| Formula | System | Functional | Remark | Energy per O-to-NH exchange on the clean film by reaction with NH3 and loss of H2O (products minus reactants) [eV] |
|---|---|---|---|---|
| freestanding (010)-oriented HfO2 thin film 6 cation layers thick, cut from the ferroelectric orthorhombic Pca2_1 phase | top and bottom surfaces each with 1 NH replacing oxygen per 26 Å² cell, polar direction c | one-shot HSE06 on r²SCAN+rVV10 orbitals and geometries | not checked against measurements; the bare film is only metastable | 1.016 |